First-principles data

- Rb₂NaAlCl₆ [Fm3̄m]: r2SCAN+rVV10 field gradient Vzz (Rb) 0.00 ×10²¹ V/m², field gradient Vzz (Na) 0.00 ×10²¹ V/m², field gradient Vzz (Al) 0.00 ×10²¹ V/m², field gradient Vzz (Cl) 10.7 ×10²¹ V/m², field gradient's asymmetry (Cl) 0.00, quadrupole coupling size (Cl) 21.0 MHz